Computed values

orthorhombic GdFe10Si2 (space group Immm)
functional: PBE+U
ΔH_f: -0.23 eV/atom

Re3MoTe8 (space group P-6m2)
functional: DFT-LDA
remark: doubtful: it includes the strain energy of another functional's geometry
ΔH_f: 0.09 eV/atom

hexagonal AgCu3InBi (space group P-6m2)
functional: DFT (PBEsol)
remark: doubtful: it includes the strain energy of another functional's geometry
ΔH_f: 0.27 eV/atom

Al4In4Sb5As3 (space group P3m1)
functional: DFT-LDA
ΔH_f: -0.16 eV/atom